LiRbSe in #129, -1.2% [100] uniaxial strain / rev-vdW-DF2 / strain energy Es: 0.440 meV atom⁻¹ / uniaxial stress (+ tensile, − compressive): -0.467 GPa
NiPdMn2Sb2 in #160, +1% equibiaxial strain in (0001) / MACE-MPA-0 (machine-learned potential) / strain energy Es: 1.808 meV atom⁻¹ / average of the two in-plane principal stresses (tension taken as positive): 1.519 GPa